- Co in Fm-3m, cubic, pure shear stress on the (111) plane in the [1-10] direction: DFT-PBEsol total magnetic moment per 1-atom cell at 14% shear strain 1.64 μ_B, total magnetic moment per 1-atom cell at 17.5% shear strain 1.65 μ_B